First-principles data

## amorphous Si43Y26Al24B7 oxide
r2SCAN+rVV10 results
remark: a learned potential made the glass
harmonic heat capacity (500 K): 0.794 J/(g K)
harmonic heat capacity (600 K): 0.838 J/(g K)

## amorphous Ge26Se69Te5
r2SCAN+rVV10 results
remark: a learned potential made the glass
harmonic heat capacity (500 K): 0.306 J/(g K)
harmonic heat capacity (600 K): 0.308 J/(g K)

## non-crystalline Te$_{50}$Ge$_{44}$As$_{6}$
r2SCAN+rVV10 results
remark: a learned potential made the glass
harmonic heat capacity (500 K): 0.246 J/(g K)
harmonic heat capacity (600 K): 0.247 J/(g K)

## non-crystalline SnO$_{2}$-In$_{2}$O$_{3}$-SiO$_{2}$ (molar ratio 48.8:22:29.3)
r2SCAN+rVV10 results
remark: a learned potential made the glass
harmonic heat capacity (100 K): 0.172 J/(g K)
harmonic heat capacity (150 K): 0.255 J/(g K)
harmonic heat capacity (200 K): 0.320 J/(g K)
harmonic heat capacity (250 K): 0.370 J/(g K)
harmonic heat capacity (300 K): 0.408 J/(g K)
harmonic heat capacity (400 K): 0.460 J/(g K)

## a-Co$_{58}$P$_{25}$B$_{12}$Fe$_{5}$
DFT (r2SCAN) results
remark: a learned potential made the glass
harmonic heat capacity (500 K): 0.510 J/(g K)
harmonic heat capacity (600 K): 0.520 J/(g K)

## non-crystalline Si$_{0.84}$B$_{0.16}$O$_{0.73}$N$_{0.79}$
r2SCAN+rVV10 results
remark: a learned potential made the glass
harmonic heat capacity (100 K): 0.204 J/(g K)
harmonic heat capacity (150 K): 0.358 J/(g K)
harmonic heat capacity (200 K): 0.498 J/(g K)
harmonic heat capacity (250 K): 0.620 J/(g K)
harmonic heat capacity (300 K): 0.725 J/(g K)
harmonic heat capacity (400 K): 0.886 J/(g K)

## non-crystalline Ge$_{32}$Se$_{29}$Te$_{28}$Sn$_{11}$
r2SCAN+rVV10 results
remark: a learned potential made the glass
harmonic heat capacity (100 K): 0.200 J/(g K)
harmonic heat capacity (150 K): 0.229 J/(g K)
harmonic heat capacity (200 K): 0.242 J/(g K)
harmonic heat capacity (250 K): 0.249 J/(g K)
harmonic heat capacity (300 K): 0.253 J/(g K)
harmonic heat capacity (400 K): 0.257 J/(g K)

## non-crystalline Hf$_{0.65}$Si$_{0.35}$O$_{0.8}$N$_{0.8}$
r2SCAN+rVV10 results
remark: a learned potential made the glass
harmonic heat capacity (100 K): 0.118 J/(g K)
harmonic heat capacity (150 K): 0.177 J/(g K)
harmonic heat capacity (200 K): 0.226 J/(g K)
harmonic heat capacity (250 K): 0.266 J/(g K)
harmonic heat capacity (300 K): 0.297 J/(g K)
harmonic heat capacity (400 K): 0.341 J/(g K)

## a-Co$_{73}$Y$_{19}$Hf$_{8}$
DFT (r2SCAN) results
remark: a learned potential made the glass
harmonic heat capacity (100 K): 0.217 J/(g K)
harmonic heat capacity (150 K): 0.271 J/(g K)
harmonic heat capacity (200 K): 0.296 J/(g K)
harmonic heat capacity (250 K): 0.310 J/(g K)
harmonic heat capacity (300 K): 0.317 J/(g K)
harmonic heat capacity (400 K): 0.325 J/(g K)

## a-Co$_{59}$Ta$_{20}$Fe$_{15}$B$_{6}$
DFT (r2SCAN) results
remark: a learned potential made the glass
harmonic heat capacity (500 K): 0.300 J/(g K)
harmonic heat capacity (600 K): 0.303 J/(g K)

## non-crystalline ZnO-Ga$_{2}$O$_{3}$-SnO$_{2}$ (molar ratio 55.8:21.2:23)
r2SCAN+rVV10 results
remark: a learned potential made the glass
harmonic heat capacity (100 K): 0.205 J/(g K)
harmonic heat capacity (150 K): 0.297 J/(g K)
harmonic heat capacity (200 K): 0.368 J/(g K)
harmonic heat capacity (250 K): 0.421 J/(g K)
harmonic heat capacity (300 K): 0.459 J/(g K)
harmonic heat capacity (400 K): 0.508 J/(g K)

## non-crystalline W$_{67}$N$_{33}$
DFT (r2SCAN) results
remark: a learned potential made the glass
harmonic heat capacity (100 K): 0.0964 J/(g K)
harmonic heat capacity (150 K): 0.123 J/(g K)
harmonic heat capacity (200 K): 0.141 J/(g K)
harmonic heat capacity (250 K): 0.154 J/(g K)
harmonic heat capacity (300 K): 0.163 J/(g K)
harmonic heat capacity (400 K): 0.174 J/(g K)